ZrTi4VN6 [P1], neutral V-on-Ti antisite (site 4 of 4), 36-atom cell, from the pure elements
functional: PET-OMat-S (machine-learned potential)
formation energy: 1.38 eV

beta-Hg, neutral H in an interstitial position (H_i), 32-atom host supercell, chemical potentials taken from the elemental phases
functional: PET-MAD-S 1.6 (machine-learned potential)
remark: doubtful: it relaxed to a cell whose proportions differ from the given one's by over 8%
formation energy: 0.95 eV

rhombohedral AlIn2VO6 [R3, no. 146], neutral vacant O site (Va_O) (site 2 of 2), 40-atom host supercell, chemical potentials taken from the elemental phases
functional: r2SCAN meta-GGA
formation energy: 4.63 eV

trigonal Al5GaP2As4 [P3m1, no. 156], neutral Ga on the Al site (Ga_Al) (site 4 of 5), 48-atom host supercell, chemical potentials taken from the elemental phases
functional: PET-OMat-S (machine-learned potential)
formation energy: 0.40 eV

Y4ZnN3 [P63/mmc], neutral Zn vacancy, 48-atom cell, from the pure elements
functional: HSE06 hybrid DFT
remark: doubtful: it includes the strain energy of another functional's geometry
formation energy: 0.91 eV

tetragonal NiCoMo2 [P4/mmm, no. 123], neutral vacant Co site (Va_Co), 32-atom host supercell, chemical potentials taken from the elemental phases
functional: DFT (PBEsol)
formation energy: 2.07 eV

rhombohedral Hg3MgS3Se [R3m, no. 160], neutral Mg on the Hg site (Mg_Hg) (next to 3 S and 1 Se), 32-atom host supercell, chemical potentials taken from the elemental phases
functional: HSE06 hybrid DFT
remark: doubtful: it includes the strain energy of another functional's geometry
formation energy: -2.47 eV

cubic Ga2Ru3La5 [I2_13, no. 199], neutral Ru on the La site (Ru_La) (4-fold site), 40-atom host supercell, chemical potentials taken from the elemental phases
functional: optPBE-vdW
remark: doubtful: it includes the strain energy of another functional's geometry
formation energy: 1.97 eV